HSE06 hybrid DFT gives InAl3Sb4 in Pmm2 (-1.6% [100] uniaxial strain) a computed direct band gap of 1.544 eV.

PET-OMAD-S (machine-learned potential) gives Sr2MgCrO6 in I4/m a Hill shear modulus of 58.58 GPa, a Young's modulus (Voigt–Reuss–Hill average) of 154.3 GPa, a ν_VRH of 0.317, a longitudinal wave speed cL in a polycrystal of 6.557 km s⁻¹, a shear sound speed (polycrystalline) of 3.393 km s⁻¹ and an elastic-constant Debye temperature TD of 503.3 K.

r2SCAN meta-GGA predicts that NbRh in P2_1/m has a room-temperature resistivity of 22 μΩ-cm.

PET-OMAD-S (machine-learned potential) predicts that TiZn2Al in P4/mmm has a lowest zone-center optical phonon frequency (negative if imaginary) of 148.1 cm-1.

DFT-LDA predicts that GeBi2SeTe3 in R3m has a lowest zone-center optical phonon frequency (negative if imaginary) of 38.33 cm-1.

HISS+SOC gives In7N3Sb4 in R3 (at 6 GPa) (remark: doubtful) a computed band gap of 0.5 eV.

DFT-LDA predicts that BiGaO3 in Cm has a volume of 13 A^3/atom.

r2SCAN+SOC gives AuAgF6 in P312 (remark: doubtful) a direction-averaged hole mass mh (harmonic mean) of 1.555 m0.

HSE06 hybrid DFT gives GaAlIn2N4 in Pc (remark: doubtful: it includes the strain energy of another functional's geometry) a ΔH_mix relative to GaAl3N4 (Pmn21) and GaIn3N4 (Pmn21) of 5.346 meV per atom.

DFT (PBEsol) predicts that HfAgSn in P6_3mc has a ρλ product along [001] of 13.04 10⁻¹⁶ Ω m², a ν_VRH of 0.317, a longitudinal wave speed cL in a polycrystal of 3.962 km s⁻¹, a shear sound speed (polycrystalline) of 2.052 km s⁻¹ and an elastic-constant Debye temperature TD of 253.0 K.

GAM gives CsRb4AgO2Te in P4/mmm a ΔHf of -0.8 eV per atom.

DFT (PBEsol) predicts that Ga4AlP4Sb in Imm2 (-2% isotropic strain within the (001) plane) has a computed band gap of 0.4 eV.

PBEsol+D3(BJ) gives KRbMg3GeP4 in P2 a ΔH_mix relative to Rb2Mg3GeP4 (C222) and K2Mg3GeP4 (C222) of 0.708 meV per atom.

r2SCAN+SOC gives Sn2Pb2S3Se in Pmmm (remark: doubtful: the cell and its end members may not have kept one structure) a ΔH_mix relative to Pb4S3Se (Pmmm) and Sn4S3Se (Pmmm) of 7.643 meV per atom.

MACE-MPA-0 (machine-learned potential) gives Ag2CaPbCl6 in R3 a volume of 28 A^3/atom.

DFT-LDA gives HfVSe2Te2 in P2/m (same cell size and shape as HfZrSe2Te2) a density of states within about 0.2 eV of the Fermi energy of 0.574 states/eV per atom, a spin polarization near EF of 60.94 % and a largest local magnetic moment (spin contribution) of 1.151 μB.